| Crystal | System | Method | Remark | Shortest distance between copper and aluminum atoms on opposite sides of the interface [angstrom] | Shortest distance between copper and nitrogen atoms on opposite sides of the interface [angstrom] |
|---|---|---|---|---|---|
| coincidence interface of Cu(111) with N-terminated wurtzite AlN(000-1) | 13:9 coincidence cell, rotation angle 13.9°, AlN strained by -2.2% and -2.2% | r²SCAN | an idealized interface; the clean interface may be only metastable | 2.76 | 1.92 |